Crystal  Symmetry  Functional  Effective longitudinal optical phonon frequency [meV]
MgZnS2  R3m  r²SCAN  46
rhombohedral Zn2In2S5 (zinc indium sulfide)  R3m  r2SCAN+rVV10 and r2SCAN  34
BaSrTeSe  R3m  r2SCAN+rVV10 and r2SCAN  21
monoclinic KSbS2  C2/c  r2SCAN+rVV10 and r2SCAN  28
monoclinic Cu3POSe3  Cm  r²SCAN  25
rhombohedral PbSb2Te4  R-3m  r2SCAN+rVV10 and r2SCAN  15
Ca2BN2H  Pnma  r²SCAN  70
orthorhombic InSe (indium selenide)  Pnnm  r2SCAN+rVV10 and r2SCAN  22
rhombohedral Tl3AsSe3  R3m  r2SCAN+rVV10 and r2SCAN  13
monoclinic Ga2Te3 (gallium telluride)  Cc  r2SCAN+rVV10 and r2SCAN  19
cubic ordered In0.75Al0.25P  P-43m  r²SCAN  44
rhombohedral ZnO (zinc oxide)  R3m  r²SCAN  70
rhombohedral Ba3LaScS6 (barium lanthanum scandium sulfide)  R-3c  r2SCAN+rVV10 and r2SCAN  35
cubic CuSc5Se8 (copper scandium selenide)  F-43m  r²SCAN  34
cubic ordered Mg0.25Zn0.75S  P-43m  r²SCAN  44
orthorhombic Ga2Se3  Imm2  r2SCAN+rVV10 and r2SCAN  26
trigonal ordered CdTe0.2Se0.8  P3m1  r2SCAN+rVV10 and r2SCAN  24
PbRe2O8  P31m  r²SCAN  26
monoclinic TiSnF6 (titanium tin fluoride)  C2/c  r²SCAN  43
LaBiCu2O2S2  P4mm  r²SCAN  35
orthorhombic InAlSeS2  Cmc21  r2SCAN+rVV10 and r2SCAN  35
monoclinic SrYScTe4 (strontium yttrium scandium telluride)  P2/m  r2SCAN+rVV10 and r2SCAN  25
Ca2ZnSb2  Cmc21  r2SCAN+rVV10 and r2SCAN  23
tetragonal Hg2GeSe4  I-4  r2SCAN+rVV10 and r2SCAN  15